Calculated properties

HfPd₆Ag (space group P4/mmm), Pt_Pd (next to 4 Ag and 8 Pd), 1-in-24 replacement
functional: hybrid DFT (HSE06)
density of states within about 0.4 eV of the Fermi energy: 0.512 states/eV per atom

HfTi₂Ni₂Si₃ (space group Pm)
functional: DFT (PBEsol)
density of states within about 0.4 eV of the Fermi energy: 0.839 states/eV per atom

Al₇P₆As (space group R3m), V_P[0] (site 3 of 6), 56-atom simulation cell
functional: DFT (PBEsol)
remark: doubtful: the moment doesn't fit the electron count, so bands are partly filled on this k-mesh
total magnetic moment per cell: 0.778 μB
maximum local spin moment: 0.065 μB

CuPAsN (space group C2)
functional: DFT (r2SCAN)
volume per atom: 14.6 A^3/atom